Simulation summary

## free pair of neutral boron and phosphorus atoms, lowest electronic state found, relative to the separated-atom limit
scalar-relativistic Hartree-Fock results
remark: not checked against measurements
interaction energy (0.7 Å apart): 84.99 eV
interaction energy (0.8 Å apart): 56.26 eV
interaction energy (0.9 Å apart): 37.43 eV
interaction energy (1 Å apart): 24.02 eV
interaction energy (1.1 Å apart): 14.51 eV
interaction energy (1.2 Å apart): 8.118 eV